Computed values

Formula & Space group & Theory & Result \\
\hline
Cs2SnSe3 & C2/m & DFT-PBE & density 4.00 g/cm³; energy above competing phases -39 meV/atom; cohesive energy 3.03 eV/atom \\
Ca2TiTcO6 & P2_1/c & DFT (r2SCAN) & volume 11 Å³/atom \\
Co2O(PO4) & P1 & r2SCAN+U & magnetic moment 0.0 μB/atom \\
Cr2F5 & Cmmm & r2SCAN+U & density 1.34 g/cm³; energy above competing phases 69 meV/atom \\